With r2SCAN ΔSCF on r2SCAN+rVV10 geometries, we obtain for a surface Al atom (bonded to F and 4 O, and to N of the adsorbate; 1.7 Å below the adsorbate-free surface's top heavy atom) beside intact adsorbed pyridine on amorphous Al2O3 with a surface fluorine density of 7.2 nm⁻² (surface coverage 0.90 nm⁻²) (remark: its lab check passed, but had no case like this; one small patch, and a learned potential made the glass; the surface is metastable, as it has a lower form) an Al 2p3/2 binding energy shift relative to the substrate peak of 0.34 eV, an Al 2p3/2 CLS in the initial-state approximation, relative to the substrate peak of 0.34 eV and an Al 2p3/2 core-level shift from the substrate line (final-state part only) of 0.00 eV.